compound	symmetry	method	average volume of lanthanum atoms by Bader partitioning [Å³]	average volume of nickel atoms by Bader partitioning [Å³]	average volume of gallium atoms by Bader partitioning [Å³]	average volume of oxygen atoms by Bader partitioning [Å³]
lanthanum nickel gallium oxide (La₂NiGaO₆)	P2₁/c	r2SCAN+U	17.2	7.4	6.7	11.4